Computed values

crystal & space group & case & functional & remark & result \\
\hline
interstitial carbon near the interfaces of SiO₂ with the two polar faces of 4H-SiC (model 3) & - & 1.5 Å into the 4H-SiC from interface 1, the Si face, (0001), of 4H-SiC against SiO2, bonded to 2 C + 1 Si at charge +2, bonded to 1 C + 3 Si at charge -2 & DFT-HSE06 & one site in one model; its depth differs with its charge & net spin moment of the cell at charge -1 1 Bohr magnetons; shortest interatomic distance from the C atom to a bonded neighbor, C, charge state -1 1.483 Å; IAO atomic charge of C for the defect in charge state -1 -0.70 e; highest Hirshfeld atomic spin density, on C, q = -1 0.51 Bohr magnetons \\
uncovered (110) face of tungsten & - & C atom (bonded to 3 H and C; one of 4 alike) of intact adsorbed SiH3(NiPr2), coverage 0.88 per nm² & r²SCAN on r²SCAN+rVV10 geometries & partly dissociated, with a bond stretched by over 18%; at best metastable, as a reacted form is lower; the hole is probably overscreened in this small cell & Bader charge on C in the core-hole state, including the charge of the hole -1.10 e; Bader electron gain ΔN of the adsorbate in response to core ionization (overestimates the transferred charge) 0.39 \\
HCl-dosed β-Si₃N₄(0001) (5.3 nm⁻² HCl on 6.0 nm⁻² NH₂ and 6.0 nm⁻² NH) & - & one impact of a neutral 50 eV Ar atom, incident along the normal, aimed at a point 0.1 Å from the highest Si atom, on a line that passes 1.22 Å from H 4.1 Å above the top and 0.33 Å from H 3.1 Å above the top, slab at 0 K & r²SCAN molecular dynamics & not checked against measurements; the total energy wasn't well conserved; one trajectory, not a mean & kinetic energy of the NH3 (from the loose NH4) ejected from the front 4.15 eV; rotational and vibrational kinetic energy of the NH3 (from the loose NH4) ejected from the front (as it comes clear) 1.24 eV \\
interstitial O near the interface of amorphous HfO2 on amorphous In2O3 & - & 3.0 Å into the amorphous HfO2 from interface 2, bonded to 3 Hf + 1 O at charge 0, bonded to 3 Hf at charge -2 & DFT-HSE06 & one site in one model; this method missed its lab check; includes rebonding & mass-weighted structural difference between the equilibrium geometries in charge states 0 and -2 16.7 amu^½ Å \\
reaction Si2Cl6* → 2 SiCl3* on Ni-terminated δ-Ni2Si(100) (axes b < a < c) precovered with 1.9 CH2CHCH2 per nm² & - & 1.05 nm² cell & rev-vdW-DF2 & the barrier may be too high, as the path starts above the reactants' lowest state; the layer rearranges into a higher form than its reference, and a lower one may exist & breaking Si–Si bond length in the transition state 3.46 Å; magnitude of the TS imaginary frequency with the slab atoms held fixed 24 cm^-1; net Bader charge of the adsorbate at the transition state -1.14 e; zero-point energy correction to the forward activation energy -0.08 eV \\
Zr in place of one Si atom in the top plane of the Co/Si-terminated CoSi(100) surface & - & - & rev-vdW-DF2 & this method missed its lab check on pure metals & segregation energy E_seg with respect to the same type of site at a depth of 4.4 Å (negative if this site is favoured) -1.32 eV \\
an extra La atom in amorphous SrTiO3 & - & charge +3, Fermi level at mid-gap, mean over cells' lowest sites & DD-PBE0 on r²SCAN geometries & not checked against measurements; a learned potential made the glass & formation energy with μ_La set to the energy of an isolated La atom -9.68 eV \\
cubic zinc telluride (ZnTe) & F4̄3m & H_Te defect, charge +1, H relaxed off the site, like an interstitial beside a vacancy, no free-carrier scattering, 1e20 defects/cm³ & r²SCAN + T-matrix and Boltzmann transport & this method missed its lab check on dopants that give free carriers & average phonon-defect scattering rate at 0.5 THz due to the mass difference only 0.080 ns⁻¹; average phonon-defect scattering rate at 1 THz due to the mass difference only 1.3 ns⁻¹; average phonon-defect scattering rate at 1.5 THz due to the mass difference only 9.2 ns⁻¹; average phonon-defect scattering rate at 2 THz due to the mass difference only 36 ns⁻¹ \\